Computed values

Task: estimate the HSE06 hybrid DFT result for a neutral antimony-on-calcium antisite defect in Ca4InSb (calcium indium antimonide) (space group P4/mmm, #123) (24-atom cell).
Answer: density of states within about 0.4 eV of the Fermi energy 0.316 states/eV per atom